DFT results

compound & space group & system & method & remark & result \\
\hline
HP-bismuth oxide & P31c, trigonal & hole-type charge carriers & HSE06 with spin–orbit coupling & - & absolute Seebeck coefficient S(T = 300 K) at doping level N = 1e+18 cm⁻³ 634 μV K⁻¹; absolute Seebeck coefficient S(T = 300 K) at doping level N = 1e+19 cm⁻³ 436 μV K⁻¹; absolute Seebeck coefficient S(T = 300 K) at doping level N = 1e+20 cm⁻³ 247 μV K⁻¹; absolute Seebeck coefficient S(T = 300 K) at doping level N = 1e+21 cm⁻³ 84 μV K⁻¹ \\
GeSi$_3$ & P-4m2, tetragonal & electrons in the conduction band & HSE06 with spin–orbit coupling & - & absolute Seebeck coefficient S(T = 300 K) at doping level N = 1e+18 cm⁻³ -375 μV K⁻¹; absolute Seebeck coefficient S(T = 300 K) at doping level N = 1e+19 cm⁻³ -196 μV K⁻¹; absolute Seebeck coefficient S(T = 300 K) at doping level N = 1e+20 cm⁻³ -99 μV K⁻¹; absolute Seebeck coefficient S(T = 300 K) at doping level N = 1e+21 cm⁻³ -38 μV K⁻¹ \\
InSe2 & C2/m & holes & r²SCAN with spin–orbit coupling & The undoped crystal's own electrons and holes change the coefficient by 10 μV/K or more up to 10¹⁸ per cm³ at 600 K and up to 10¹⁹ at 900 K, and the second set's often at heavier doping and lower temperature too. Those values, of which some even have their sign reversed, hang on the gap, and on giving electrons and holes the same relaxation time. r2SCAN usually makes a gap too narrow. HSE06 gives these bands a gap of 0.87 eV & absolute Seebeck coefficient S(T = 300 K) at doping level N = 1e+18 cm⁻³ 532 μV K⁻¹; absolute Seebeck coefficient S(T = 300 K) at doping level N = 1e+19 cm⁻³ 335 μV K⁻¹; absolute Seebeck coefficient S(T = 300 K) at doping level N = 1e+20 cm⁻³ 152 μV K⁻¹; absolute Seebeck coefficient S(T = 300 K) at doping level N = 1e+21 cm⁻³ 33 μV K⁻¹ \\
Mg$_3$In$_2$Se$_6$ & R3, rhombohedral & electrons in the conduction band & HSE06 with spin–orbit coupling & - & absolute Seebeck coefficient S(T = 300 K) at doping level N = 1e+18 cm⁻³ -290 μV K⁻¹; absolute Seebeck coefficient S(T = 300 K) at doping level N = 1e+19 cm⁻³ -118 μV K⁻¹; absolute Seebeck coefficient S(T = 300 K) at doping level N = 1e+20 cm⁻³ -32 μV K⁻¹ \\
La(SeO$_3$)F & P2$_1$/m, monoclinic & electrons in the conduction band & r²SCAN with spin–orbit coupling & - & absolute Seebeck coefficient S(T = 300 K) at doping level N = 1e+18 cm⁻³ -665 μV K⁻¹; absolute Seebeck coefficient S(T = 300 K) at doping level N = 1e+19 cm⁻³ -468 μV K⁻¹; absolute Seebeck coefficient S(T = 300 K) at doping level N = 1e+20 cm⁻³ -276 μV K⁻¹; absolute Seebeck coefficient S(T = 300 K) at doping level N = 1e+21 cm⁻³ -116 μV K⁻¹ \\
As2Se3 & P-3m1 & holes & HSE06 with spin–orbit coupling & - & absolute Seebeck coefficient S(T = 300 K) at doping level N = 1e+18 cm⁻³ 581 μV K⁻¹; absolute Seebeck coefficient S(T = 300 K) at doping level N = 1e+19 cm⁻³ 384 μV K⁻¹; absolute Seebeck coefficient S(T = 300 K) at doping level N = 1e+20 cm⁻³ 198 μV K⁻¹; absolute Seebeck coefficient S(T = 300 K) at doping level N = 1e+21 cm⁻³ 65 μV K⁻¹ \\
Li$_3$Zn$_2$SbO$_6$ & C2/m, monoclinic & electrons in the conduction band & HSE06 with spin–orbit coupling & - & absolute Seebeck coefficient S(T = 300 K) at doping level N = 1e+18 cm⁻³ -382 μV K⁻¹; absolute Seebeck coefficient S(T = 300 K) at doping level N = 1e+19 cm⁻³ -194 μV K⁻¹; absolute Seebeck coefficient S(T = 300 K) at doping level N = 1e+20 cm⁻³ -59 μV K⁻¹ \\
MgZn(SO$_4$)$_2$ & P2$_1$/c, monoclinic & hole-type charge carriers & HSE06 with spin–orbit coupling & - & absolute Seebeck coefficient S(T = 300 K) at doping level N = 1e+18 cm⁻³ 742 μV K⁻¹; absolute Seebeck coefficient S(T = 300 K) at doping level N = 1e+19 cm⁻³ 544 μV K⁻¹; absolute Seebeck coefficient S(T = 300 K) at doping level N = 1e+20 cm⁻³ 349 μV K⁻¹; absolute Seebeck coefficient S(T = 300 K) at doping level N = 1e+21 cm⁻³ 171 μV K⁻¹ \\
zinc sulfide & P6$_3$mc, hexagonal & electrons in the conduction band & r²SCAN with spin–orbit coupling & - & absolute Seebeck coefficient S(T = 300 K) at doping level N = 1e+18 cm⁻³ -299 μV K⁻¹; absolute Seebeck coefficient S(T = 300 K) at doping level N = 1e+19 cm⁻³ -122 μV K⁻¹; absolute Seebeck coefficient S(T = 300 K) at doping level N = 1e+20 cm⁻³ -28 μV K⁻¹ \\
Na2UW2O10 & P-1 & holes & r²SCAN with spin–orbit coupling & - & absolute Seebeck coefficient S(T = 300 K) at doping level N = 1e+18 cm⁻³ 651 μV K⁻¹; absolute Seebeck coefficient S(T = 300 K) at doping level N = 1e+19 cm⁻³ 453 μV K⁻¹; absolute Seebeck coefficient S(T = 300 K) at doping level N = 1e+20 cm⁻³ 259 μV K⁻¹; absolute Seebeck coefficient S(T = 300 K) at doping level N = 1e+21 cm⁻³ 83 μV K⁻¹ \\
CsK(ClO$_4$)$_2$ & R-3m, rhombohedral & hole-type charge carriers & r²SCAN with spin–orbit coupling & The holes are so heavy that they may hop rather than move in bands, which the calculation assumes & absolute Seebeck coefficient S(T = 300 K) at doping level N = 1e+18 cm⁻³ 842 μV K⁻¹; absolute Seebeck coefficient S(T = 300 K) at doping level N = 1e+19 cm⁻³ 644 μV K⁻¹; absolute Seebeck coefficient S(T = 300 K) at doping level N = 1e+20 cm⁻³ 445 μV K⁻¹; absolute Seebeck coefficient S(T = 300 K) at doping level N = 1e+21 cm⁻³ 249 μV K⁻¹ \\
Li10B14O25Cl2 & F23 & electrons & r²SCAN with spin–orbit coupling & - & absolute Seebeck coefficient S(T = 300 K) at doping level N = 1e+18 cm⁻³ -549 μV K⁻¹; absolute Seebeck coefficient S(T = 300 K) at doping level N = 1e+19 cm⁻³ -352 μV K⁻¹; absolute Seebeck coefficient S(T = 300 K) at doping level N = 1e+20 cm⁻³ -167 μV K⁻¹; absolute Seebeck coefficient S(T = 300 K) at doping level N = 1e+21 cm⁻³ -21 μV K⁻¹ \\